compound & symmetry & case & method & lattice thermal conductivity along the most conductive direction at 300 K (dispersion-corrected r2SCAN) [W m-1 K-1] & average LTC at 300 K excluding isotope scattering, from r2SCAN Boltzmann transport calculations [W m-1 K-1] & proportion of heat-carrying phonon scattering due to four-phonon interactions in an r2SCAN BTE calculation at 300 K [%] & thermal-conductivity-weighted median phonon mean free path at 300 K from r2SCAN BTE calculations [nm] & κ$_{ph}$,a (300 K, r2SCAN BTE) [W m-1 K-1] & b-axis lattice thermal conductivity at 300 K from the Boltzmann transport equation with r2SCAN [W m-1 K-1] \\
\hline
orthorhombic Bi$_2$O$_2$ICl & Pmma, No. 51 & temperature: 300 & r2SCAN+rVV10 & 4.0 & 2.77 & 9.0 & 26.9 & 4.02 & 3.85 \\
hexagonal GaSiAsSe & P$\bar{6}$m2, No. 187 & temperature: 300 & r2SCAN+D4 & 53.7 & 37.75 & 12.8 & 160.1 & 53.74 & 53.74 \\
orthorhombic ScOBr & Pmmn, No. 59 & temperature: 300 & r2SCAN+rVV10 & 8.8 & 5.74 & 19.0 & 7.2 & 8.78 & 7.75 \\
tetragonal BeCl$_2$ & P$\bar{4}$m2, No. 115 & temperature: 300 & r2SCAN+rVV10 & 28.1 & 20.33 & 9.0 & 26.4 & 28.07 & 28.07 \\